clean Ru(0001) surface, band of the bend of CH bonded to two C and two Ru (mixed with the bend of CH bonded to two C and Ru; the higher in wavenumber of 2 such; one mode per cell) at the reacting site before the step C5H5* → C5H4* + H* (earlier: Cp is adsorbed alone), in-plane cell area of 1.0 nm² by r²SCAN+rVV10 (remark: such values missed their lab check in r2SCAN+rVV10) → ω_harm 902 cm⁻¹